Computed values

Compound, Space group, Case, Method, Remark, Result
C11b WSi2 with Ru substituted on Si sites at the (114)[1-10] symmetric tilt grain boundary, -, 1 solute atom per 0.82 nm², r²SCAN, not checked against measurements; the fracture surfaces are metastable, "Rice-Wang ΔW_sep per solute, most favorable free-surface site on either side of the fracture (< 0 embrittling) 1.11 eV; ΔW_sep (solute at its lowest-energy fracture-surface site) 0.22 J m-2; segregation energy at the free surface for the solute in its preferred site on either fracture surface, zero at a substitutional site in bulk WSi2 (negative = segregates) -2.57 eV"
amorphous indium gallium zinc oxide with an atomic ratio of In:Ga:Zn = 1:1:4, -, "O atom (bonded to 1 In and 3 Zn; 3.65 Å from the defect) at interstitial H (charge -1; as a hydroxyl; nearest metals Zn at 2.5 Å, In at 2.6 Å, Zn at 2.9 Å, In at 2.9 Å and Zn at 3.4 Å)", LAK on r²SCAN geometries, "such values missed their lab check; a learned potential made the glass; metals trap two of the electrons, and in HSE06 such forms are almost never as stable as charge +1; includes a lasting rearrangement of the glass", ¹⁷O QCC (C_Q) 1.21 MHz
amorphous In-Ga-Zn oxide (In:Ga:Zn = 1:4:1), -, "Ga atom (bonded to 4 O; 3.77 Å from the defect) at interstitial H (charge -1; as a hydroxyl; nearest metals Zn at 2.4 Å, Ga at 2.4 Å, Ga at 2.4 Å, Ga at 2.5 Å and Ga at 2.7 Å)", r²SCAN, "such values missed their lab check; a learned potential made the glass; metals trap two of the electrons, and in HSE06 such forms are almost never as stable as charge +1; includes a lasting rearrangement of the glass", C_Q(⁷¹Ga) -10.8 MHz; quadrupolar asymmetry parameter η_Q 0.42
NiSi, No. 62, "Ge_Si–C_Ni pair with C off-center, MnP-type structure, 96-site supercell", r²SCAN, not checked against measurements; may include binding to the vacancy beside C, binding energy E_b in the most energetically favorable arrangement identified (positive values indicate attraction) 0.142 eV
near-interface O interstitial in SiO2/Si(111), -, "on the a-SiO2 side, 5.6 Å from interface 2, bonds to Si: 2 at charge 0, 2 at charge -2", HSE06, one site in one model; one charge is only metastable; the defect moves or rebonds away from this site; its depth differs with its charge; this method missed its lab check, (-1/-2) charge transition level above the Si VBM -0.14 eV; (-1/-2) charge transition level below the CBM of Si 1.26 eV; Fermi level above the amorphous SiO2 VBM at which charge states -1 and -2 have equal formation energy 3.42 eV; conduction band minimum of amorphous SiO2 minus the (-1/-2) charge transition level 4.05 eV
C, Fd-3m, "Ge on C's site next to O on C's site, charge -1, spin 1/2, about C1 symmetry, nucleus: C with 4 C at 1.48 to 1.56 Å, 1.48 Å from the atom with the most spin", r²SCAN on HSE06 geometries, -, net unpaired spin inside the atomic Voronoi polyhedron -0.002 electrons
monoclinic ZrO2, P21/c, "Cr on Zr's site, charge -2, spin 2, about C1 symmetry, nucleus: Cr with 4 O at 1.98 to 2.12 Å, part of the defect and with the most spin", HSE06, "transition-metal guests' couplings missed their lab check; the orbital term is left out, and may be large", ⁵³Cr isotropic hyperfine parameter a 15.9 MHz; ⁵³Cr dipolar hyperfine coupling A_dip (A∥ = A_iso + 2A_dip) -5.18 MHz
transition state of the gas-phase ligand exchange Ru(Me-amd)2(CO)2 + BCl3 → Ru(Me-amd)Cl(CO)2 + BCl2N(C(CH3)(NCH3))(CH3), -, "singlet path, step 2 of 2; Me-amd: N,N'-dimethylacetamidinate", ωB97X-D3(BJ), -, B–N distance (bond formed in the reaction) 1.47 Å; Mayer bond order of the B–N bond formed in the reaction 1.28
a shorted capacitor of polar (Pca21) Hf0.5Zr0.5O2 (001) between VO2-ended SrVO3(001) electrodes, -, "8 cation planes thick, ordered alloy, cubic perovskite SrVO3 strained to fit the film, abrupt single-domain model, polarization counted from cubic fluorite", LDA on r²SCAN+rVV10 geometries, the same calculation in r2SCAN+rVV10 missed its lab check; the electrode is strained by up to 6.8%; an electrode reconstructed; sensitive to spin; includes any change in the interface's bonding, electron barrier change ΔΦ_n upon polarization switching (away from the electrode minus toward it) -0.35 eV
an N dangling bond (backed by three Ga) with O in place of the N near the interface of SiO2 on the polar faces of GaN, -, "1.1 Å into the GaN from interface 2, the N face, (000-1), of GaN against SiO2", HSE06, one site in one model; not checked against measurements, "passivation energy with atoms taken from or released to O2 and N2 molecules, E_F at mid-gap of GaN (negative exothermic) -4.38 eV"
isolated slab of 4 cation layers cleaved from bulk brookite TiO2 parallel to (210), -, "Miller indices referred to a 9.2 × 5.4 × 5.1 Å cell, 4 H2O adsorbed per 73 Å² surface cell on each side", one-shot HSE06 on r²SCAN+rVV10 orbitals and geometries, the same calculation in r2SCAN+rVV10 missed its lab check, "specific surface energy (mean of both faces, relative to the crystal and free H2O at 0 K) -0.07 J m-2; average adsorption energy E_ads per H2O molecule, referenced to the clean slab (negative if favourable) -0.950 eV"
bare Co(0001) surface, -, "surface Co atom (bonded to 9 Co, and to C of the adsorbate; 0.1 Å above the adsorbate-free surface's top heavy atom; one of 2 alike) beside the adsorbed product of the step OMe* → O* + CH3* (earlier: OMe is adsorbed alone), surface coverage 1.19 nm⁻²", RPBE ΔSCF on r²SCAN+rVV10 geometries, "its calibration, in a metal, may not carry over; the product may have lower forms; about the mean of a spin-split line", BE(Co 2p3/2) relative to the Fermi edge with single-line experimental calibration 778.20 eV